Simulation summary

compound, symmetry, method, Hill-averaged shear modulus GH [GPa], VRH-averaged elastic modulus E [GPa], elastic modulus C11 [GPa], elastic modulus C12 [GPa], elastic modulus C13 [GPa], elastic modulus C33 [GPa]
Ba2PbSnF8, P4mm, PET-MAD-S 1.6+D3(BJ) (machine-learned potential), 20.32, 52.12, 108.2, -0.64, 29.95, 42.02